Crystal & Method & Remark & 0 K thermochemical threshold energy [eV] \\
\hline
the gas-phase dissociative electron attachment e⁻ + MoCl(NH2) → Mo(NH2)⁻ + Cl & ωB97M-V//ωB97X-D3(BJ) & not checked against measurements & 3.84 \\
the gas-phase dissociative ionization e⁻ + BEt → B⁺ + C2H5 + 2 e⁻ & PBE0-D3(BJ)//ωB97X-D3(BJ) & not checked against measurements & 12.33 \\
gas-phase dissociative attachment (e + HfF$_4$(NH$_3$) → NH$_3$ + HfF$_4$⁻) & r²SCAN-D4//ωB97X-D3(BJ) & not checked against measurements & 0.57 \\
dissociative (e,2e) reaction of gas-phase MoH$_2$F leading to neutral MoH$_2$ and the F⁺ ion & r²SCAN-D4//ωB97X-D3(BJ) & not checked against measurements & 22.77 \\